First-principles data

[PBEsol] AuSn in P63/mmc, NiAs-type structure, in shear on (10-10) along [-12-10], other stresses relaxed: true shear stress (at 1.4% shear strain) = 0.24 GPa, true shear stress (at 3.5% shear strain) = 0.54 GPa, true shear stress (at 7% shear strain) = 0.91 GPa, true shear stress (at 10.5% shear strain) = 1.40 GPa, true shear stress (at 14% shear strain) = 1.90 GPa, true shear stress (at 17.5% shear strain) = 2.34 GPa
[r2SCAN] SnO2 in P42/mnm, tetragonal, rutile-type structure, shear on (001) along [010], other stresses relaxed: true shear stress (at 1.4% shear strain) = 1.38 GPa, true shear stress (at 3.5% shear strain) = 3.47 GPa, true shear stress (at 7% shear strain) = 6.87 GPa, true shear stress (at 10.5% shear strain) = 10.1 GPa, true shear stress (at 14% shear strain) = 13.1 GPa, true shear stress (at 17.5% shear strain) = 15.8 GPa
[r2SCAN] InP in F-43m, cubic, ordered alloy formed by replacing 1 out of every 8 P atoms with Sb, charge-neutral In8P7Sb cell with F-43m symmetry, sheared on the (111) plane in the [11-2] direction, remaining stresses relaxed to zero: true shear stress (at 35% shear strain) = 3.78 GPa
[PBEsol] Ag3Sn in Pmmn, D0a structure, axes b < c < a, in shear on (010) along [100], other stresses relaxed: true shear stress (at 1.4% shear strain) = 0.47 GPa, true shear stress (at 3.5% shear strain) = 1.16 GPa, true shear stress (at 7% shear strain) = 2.19 GPa, true shear stress (at 8.8% shear strain) = 2.53 GPa, true shear stress (at 9.6% shear strain) = 2.66 GPa, true shear stress (at 10.5% shear strain) = 2.72 GPa
[PBEsol] Zr in P63/mmc, in shear on (10-10) along [-12-10], other stresses relaxed: true shear stress (at 1.4% shear strain) = 0.51 GPa, true shear stress (at 3.5% shear strain) = 1.24 GPa, true shear stress (at 5.2% shear strain) = 1.73 GPa, true shear stress (at 6.1% shear strain) = 1.87 GPa, true shear stress (at 7% shear strain) = 1.92 GPa, true shear stress (at 7.4% shear strain) = 1.89 GPa
[PBEsol] BeO in P63mc, hexagonal, WZ, (0001)[2-1-10] shear loading, other σij = 0: true shear stress (at 21% shear strain) = 22.7 GPa, true shear stress (at 24.5% shear strain) = 24.4 GPa, true shear stress (at 28% shear strain) = 25.4 GPa, true shear stress (at 31.5% shear strain) = 25.6 GPa, true shear stress (at 35% shear strain) = 25.1 GPa, true shear stress (at 38.5% shear strain) = 23.8 GPa
[RPBE] HfC in Fm-3m, cubic, under (111)[11-2] shear, all other stress components relaxed (remark: past the first instability in r2SCAN): true shear stress (at 21% shear strain) = 36.0 GPa, true shear stress (at 24.5% shear strain) = 40.3 GPa, true shear stress (at 28% shear strain) = 43.8 GPa, true shear stress (at 31.5% shear strain) = 46.5 GPa, true shear stress (at 35% shear strain) = 48.2 GPa, true shear stress (at 38.5% shear strain) = 49.3 GPa
[RPBE] Ge in Fd-3m, cubic, ordered alloy formed by replacing 1 out of every 16 Ge atoms with Se, charge-neutral Ge15Se cell with F-43m symmetry, sheared on the (111) plane in the [11-2] direction, remaining stresses relaxed to zero: true shear stress (at 1.4% shear strain) = 0.31 GPa, true shear stress (at 3.5% shear strain) = 0.75 GPa, true shear stress (at 7% shear strain) = 1.37 GPa, true shear stress (at 10.5% shear strain) = 1.88 GPa, true shear stress (at 14% shear strain) = 2.31 GPa, true shear stress (at 17.5% shear strain) = 2.67 GPa
[RPBE] LiF in Fm-3m, in shear on (001) along [110], other stresses relaxed: true shear stress (at 1.4% shear strain) = 0.80 GPa, true shear stress (at 3.5% shear strain) = 1.97 GPa, true shear stress (at 7% shear strain) = 3.84 GPa, true shear stress (at 10.5% shear strain) = 5.44 GPa, true shear stress (at 14% shear strain) = 6.63 GPa, true shear stress (at 15.8% shear strain) = 6.96 GPa
[r2SCAN] Rh2Si in Pnma, Co2Si-type structure, axes b < a < c, in shear on (010) along [001], other stresses relaxed: true shear stress (at 17.5% shear strain) = 9.20 GPa, true shear stress (at 21% shear strain) = 9.50 GPa, true shear stress (at 24.5% shear strain) = 9.76 GPa, true shear stress (at 28% shear strain) = 9.84 GPa, true shear stress (at 31.5% shear strain) = 9.63 GPa
[PBEsol] TiB2 in P6/mmm, AlB2-type structure, in shear on (0001) along [1-100], other stresses relaxed: true shear stress (at 21% shear strain) = 44.2 GPa, true shear stress (at 24.5% shear strain) = 46.9 GPa, true shear stress (at 28% shear strain) = 48.4 GPa, true shear stress (at 31.5% shear strain) = 48.2 GPa, true shear stress (at 35% shear strain) = 47.0 GPa
[RPBE] Ge3N4 in P63/m, hexagonal, β-Si3N4 prototype, sheared along [0001] on (01-10), all other stresses zero: true shear stress (at 21% shear strain) = 11.2 GPa, true shear stress (at 21.4% shear strain) = 11.1 GPa, true shear stress (at 21.9% shear strain) = 10.7 GPa